| crystal | case | method | remark | energy of the molecule beside the bond before it reacts (relative to the free gas and the empty glass) [eV] |
|---|---|---|---|---|
| FSG (SiOF) with 7 at.% F (modeled as Si36F8O68) | reaction Si-O + H2 → Si-H + H-O of one molecule with one Si-O bond, at one Si–O bond (1.62 Å) chosen for its low-lying transition state, where the attacked Si has 1 F and 3 O neighbors and the leaving O has 2 Si neighbors and a bond angle of 122° | r2SCAN on r2SCAN+rVV10 geometries | not checked against measurements; the glass is a bond-switching model | 0.02 |
| silicon-rich a-SiN:H ([H] = 13 at.%, cell composition Si52N56H16) | reaction Si-H + H2O → Si-OH + H2 of one molecule with one Si-H bond, at one 1.49 Å bond picked for a low transition state, with the attacked Si bonded to 1 H, 2 N and 1 Si, and the leaving H to 1 Si | rev-vdW-DF2 on r2SCAN+rVV10 geometries | not checked against measurements; the glass is a bond-switching model | 0.01 |
| amorphous Si4O5N2 | reaction Si-N + H2O → Si-OH + H-N of one molecule with one Si-N bond, at one 1.73 Å bond picked as typical, with the attacked Si bonded to 2 O and 2 N, and the leaving N to 3 Si at angles of 107° and 129° to the bond | r2SCAN on r2SCAN+rVV10 geometries | not checked against measurements; a learned potential made the glass; other bonds change too | -0.43 |
| HfO2 glass | reaction Hf-O + CH3OH → Hf-OCH3 + H-O of one molecule with one Hf-O bond, one 2.4 Å bond, chosen for its low-lying saddle point, between the attacked Hf (bonded to 6 O) and the leaving O (bonded to 4 Hf, at 88°, 122° and 132° to the bond) | r2SCAN on r2SCAN+rVV10 geometries | not checked against measurements; a learned potential made the glass; other bonds change too; the search is unsure in glasses with a metal | 0.38 |
| organosilicate glass (SiCOH) with CH2 as a quarter of its bridges (modelled as Si32C16O48H32) | reaction Si-C + H2O → Si-OH + H-C of one molecule with one Si-C bond, at one 1.87 Å bond picked for a low product, with the attacked Si bonded to 2 O and 2 C, and the leaving C to 2 H and 2 Si at angles of 107°, 111° and 116° to the bond | rev-vdW-DF2 on r2SCAN+rVV10 geometries | not checked against measurements; the glass is a bond-switching model | -0.49 |
| La2Si2O7 glass | reaction La-O + H2O → La-OH + H-O of one molecule with one La-O bond, at a representative 2.64 Å La–O bond, with the attacked La coordinated by 8 O, and the leaving O by 1 Si and 3 La at 94°, 98° and 113° to that bond | PBE0-D3(BJ) on r2SCAN+rVV10 geometries | not checked against measurements; a learned potential made the glass; other bonds change too; the search is unsure in glasses with a metal | -0.86 |
| Na2Si2O5 glass | reaction Si-O + H2O → Si-OH + H-O of one molecule with one Si-O bond, single typical site, bond length 1.63 Å, target Si coordination: 4 O, leaving O coordination: 2 Si and 1 Na, angles to the bond at O: 117°, 122° | rev-vdW-DF2 on r2SCAN+rVV10 geometries | not checked against measurements; a learned potential made the glass; other bonds change too; the search is unsure in glasses with a metal | -0.83 |
| amorphous SiO2 with one OH group to six Si (modelled as Si36O75H6) | reaction Si-O + NH3 → Si-NH2 + H-O of one molecule with one Si-O bond, at one 1.62 Å bond picked for a low product, with the attacked Si bonded to 4 O, and the leaving O to 2 Si at an angle of 152° to the bond | r2SCAN on r2SCAN+rVV10 geometries | not checked against measurements; the glass is a bond-switching model | -0.60 |
| low-k organosilicate glass (SiCOH) with a 1:1 CH3:Si ratio (Si22C22O33H66 supercell) | reaction Si-CH3 + H2O → Si-OH + CH4 of one molecule with one Si-CH3 bond, one typical bond, r = 1.84 Å, θ(Si–C–X) = 111°/111°/111°, nearest neighbors of attacked Si: 3 O and 1 C, of leaving C: 3 H and 1 Si | r2SCAN on r2SCAN+rVV10 geometries | not checked against measurements; the glass is a bond-switching model | -0.41 |
| P2O5-SiO2 glass with an atomic ratio Si:P of 8:1 (model composition Si32P4O74) | reaction Si-O + H2O → Si-OH + H-O of one molecule with one Si-O bond, single site chosen for a low-energy product: bond length 1.65 Å, Si under attack bound to 4 O, departing O bound to 1 P and 1 Si with a bond angle of 130° | r2SCAN on r2SCAN+rVV10 geometries | not checked against measurements; the glass is a bond-switching model | -0.26 |
| amorphous SiOCN with 11 at.% H (Si40O40N18C10H14 model) | reaction Si-N + HF → Si-F + H-N of one molecule with one Si-N bond, single bond of length 1.73 Å chosen for a low saddle-point energy, nearest neighbours 3 O and 1 N for the attacked Si, 1 H and 2 Si for the leaving N, angles to the bond at the latter 116° and 116° | r2SCAN+rVV10 | not checked against measurements; the glass is a bond-switching model | -0.83 |
| non-crystalline silicon oxycarbide containing 9 atom % C but no H (simulation cell Si42C10O64) | reaction Si-O + HF → Si-F + H-O of one molecule with one Si-O bond, single typical site: bond length 1.6 Å, Si under attack with 3 O and 1 C neighbors, departing O with 2 Si neighbors and a bond angle of 131° | rev-vdW-DF2 on r2SCAN+rVV10 geometries | not checked against measurements; the glass is a bond-switching model | -0.37 |
| Al2O3 glass | reaction Al-O + H2 → Al-H + H-O of one molecule with one Al-O bond, a single typical 1.78 Å bond between the attacked Al (bound to 5 O) and the leaving O (bound to 3 Al, angles to the bond 129° and 136°) | r2SCAN on r2SCAN+rVV10 geometries | not checked against measurements; a learned potential made the glass; the search is unsure in glasses with a metal | 0.40 |
| hydrogenated amorphous silicon carbonitride (SiCN:H) with 39% H (modelled as Si36N22C28H54) | reaction Si-H + HBr → Si-Br + H2 of one molecule with one Si-H bond, at one 1.5 Å bond picked for a low transition state, with the attacked Si bonded to 1 H, 2 N and 1 C, and the leaving H to 1 Si | r2SCAN+rVV10 | not checked against measurements; the glass is a bond-switching model | -0.52 |
| hydrogenated amorphous silicon carbide (SiC:H) with 42% H (modelled as Si40C44H60) | reaction Si-CH3 + HF → Si-F + CH4 of one molecule with one Si-CH3 bond, at one 1.85 Å bond picked for a low transition state, with the attacked Si bonded to 4 C, and the leaving C to 3 H and 1 Si at angles of 105°, 111° and 116° to the bond | rev-vdW-DF2 on r2SCAN+rVV10 geometries | not checked against measurements; the glass is a bond-switching model | -0.42 |
| amorphous HfAl2O5 | reaction Hf-O + H2O → Hf-OH + H-O of one molecule with one Hf-O bond, at one 2 Å bond picked as typical, with the attacked Hf bonded to 7 O, and the leaving O to 1 Al and 2 Hf at angles of 103° and 121° to the bond | r2SCAN+rVV10 | not checked against measurements; a learned potential made the glass; the search is unsure in glasses with a metal | 0.04 |
| SiO2 glass | reaction Si-O + NH3 → Si-NH2 + H-O of one molecule with one Si-O bond, for one representative 1.63 Å Si–O bond, attacked Si coordinated by 4 O, leaving O by 2 Si, Si–O–Si angle 125° | PBE0-D3(BJ) on r2SCAN+rVV10 geometries | not checked against measurements; a learned potential made the glass | -0.26 |
| a-SiN:H ([H] = 20 at.%, cell composition Si44N62H26) | reaction Si-N + H2 → Si-H + H-N of one molecule with one Si-N bond, at one 1.78 Å bond selected for low product energy, attacked Si coordinated by 4 N, leaving N by 3 Si, Si–N–Si angles of 124° and 124° to the breaking bond | r2SCAN on r2SCAN+rVV10 geometries | not checked against measurements; the glass is a bond-switching model | 0.17 |
| Si2N2O glass | reaction Si-O + H2 → Si-H + H-O of one molecule with one Si-O bond, one site picked for a low-lying TS, d(Si–O) = 1.63 Å, ∠Si–O–Si = 120°, attacked Si bound to 3 O + 1 N, leaving O to 2 Si | rev-vdW-DF2 on r2SCAN+rVV10 geometries | not checked against measurements; a learned potential made the glass | -0.11 |
| amorphous AlN | reaction Al-N + H2 → Al-H + H-N of one molecule with one Al-N bond, at one 2.04 Å bond picked for a low transition state, with the attacked Al bonded to 4 N, and the leaving N to 4 Al at angles of 87°, 114° and 116° to the bond | r2SCAN+rVV10 | not checked against measurements; a learned potential made the glass; the search is unsure in glasses with a metal | 0.42 |
| borophosphosilicate glass with a 3:2:14 molar ratio of boron to phosphorus to silicon (model composition Si28B6P4O75) | reaction Si-O + HF → Si-F + H-O of one molecule with one Si-O bond, attack on the Si of an SiO4 unit at one 1.63 Å bond chosen for a low saddle point, leaving O shared by 2 Si with a bridging angle of 126° | r2SCAN+rVV10 | not checked against measurements; the glass is a bond-switching model | -0.32 |
| OSG network (SiCOH) of composition Si27C18O45H54 with 1.5 silicon atoms per CH3 group | reaction Si-O + CH3OH → Si-OCH3 + H-O of one molecule with one Si-O bond, single site chosen for a low-energy TS and product: bond length 1.63 Å, Si under attack bound to 4 O, departing O bound to 2 Si with a bond angle of 126° | rev-vdW-DF2 on r2SCAN+rVV10 geometries | not checked against measurements; the glass is a bond-switching model | -0.48 |
| Ta2O5 glass | reaction Ta-O + NH3 → Ta-NH2 + H-O of one molecule with one Ta-O bond, a single typical 2.13 Å bond between the attacked Ta (bound to 6 O) and the leaving O (bound to 3 Ta, angles to the bond 98° and 147°) | r2SCAN+rVV10 | not checked against measurements; a learned potential made the glass; the search is unsure in glasses with a metal | 0.13 |
| organosilicate glass (SiCOH) with one methyl group to three Si (modelled as Si30C10O55H30) | reaction Si-CH3 + H2 → Si-H + CH4 of one molecule with one Si-CH3 bond, at one 1.83 Å bond picked as typical, with the attacked Si bonded to 3 O and 1 C, and the leaving C to 3 H and 1 Si at angles of 110°, 111° and 112° to the bond | PBE0-D3(BJ) on r2SCAN+rVV10 geometries | not checked against measurements; the glass is a bond-switching model | -0.03 |
| hydrogenated amorphous silicon carbonitride (a-SiCN:H, 21 at.% H, Si46N32C26H28 cell) | reaction Si-N + HF → Si-F + H-N of one molecule with one Si-N bond, one site chosen for a low TS energy: bond length 1.81 Å, Si under attack bound to 2 N and 2 C, departing N bound to 3 Si at 95° and 130° from the bond | rev-vdW-DF2 on r2SCAN+rVV10 geometries | not checked against measurements; the glass is a bond-switching model; this glass's gap and easiest reactions may be those of defects | -0.22 |
| amorphous GeS2 | reaction Ge-S + HF → Ge-F + H-S of one molecule with one Ge-S bond, at one 2.27 Å bond picked as typical, with the attacked Ge bonded to 4 S, and the leaving S to 2 Ge at an angle of 82° to the bond | r2SCAN on r2SCAN+rVV10 geometries | not checked against measurements; a learned potential made the glass | -0.17 |
| amorphous SiBCN with 8 at.% H (Si28B24N54C8H10 model) | reaction B-N + H2O → B-OH + H-N of one molecule with one B-N bond, local geometry of one bond chosen for a low-lying saddle point: length 1.46 Å, target B attached to 2 N and 1 C, departing N attached to 1 B and 2 Si at 109° and 114° relative to the bond | PBE0-D3(BJ) on r2SCAN+rVV10 geometries | not checked against measurements; the glass is a bond-switching model; this glass's gap and easiest reactions may be those of defects | -0.70 |
| InGaZnO4 glass | reaction In-O + H2O → In-OH + H-O of one molecule with one In-O bond, at one 2.27 Å bond picked as typical, with the attacked In bonded to 6 O, and the leaving O to 2 Ga, 1 Zn and 1 In at angles of 95°, 96° and 96° to the bond | rev-vdW-DF2 on r2SCAN+rVV10 geometries | not checked against measurements; a learned potential made the glass; other bonds change too; the search is unsure in glasses with a metal | 0.43 |
| TiO2 glass | reaction Ti-O + H2O → Ti-OH + H-O of one molecule with one Ti-O bond, single reaction site picked for a low TS: breaking bond 1.88 Å, first shell of attacked Ti 5 O, first shell of leaving O 3 Ti, angles to the bond at leaving atom 101° and 127° | r2SCAN on r2SCAN+rVV10 geometries | not checked against measurements; a learned potential made the glass; other bonds change too; the search is unsure in glasses with a metal | -0.75 |
| amorphous Al2SiO5 | reaction Si-O + HF → Si-F + H-O of one molecule with one Si-O bond, at one 1.63 Å bond picked as typical, with the attacked Si bonded to 4 O, and the leaving O to 2 Si at an angle of 170° to the bond | r2SCAN on r2SCAN+rVV10 geometries | not checked against measurements; a learned potential made the glass; other bonds change too; the search is unsure in glasses with a metal | -0.28 |
| a-SiOₓ (x = 1.5, Si44O66 model) | reaction Si-Si + HF → Si-F + H-Si of one molecule with one Si-Si bond, selected typical bond: 2.32 Å, target Si coordination: 3 O and 1 Si, leaving Si coordination: 2 O and 2 Si, angles to the bond at the leaving atom: 97°, 109°, 130° | rev-vdW-DF2 on r2SCAN+rVV10 geometries | not checked against measurements; the glass is a bond-switching model | 0.00 |
| amorphous ZrSiO4 | reaction Si-O + H2O → Si-OH + H-O of one molecule with one Si-O bond, at one 1.67 Å bond picked for a low transition state, with the attacked Si bonded to 4 O, and the leaving O to 1 Si and 2 Zr at angles of 98° and 105° to the bond | r2SCAN+rVV10 | not checked against measurements; a learned potential made the glass; other bonds change too; the search is unsure in glasses with a metal | -0.79 |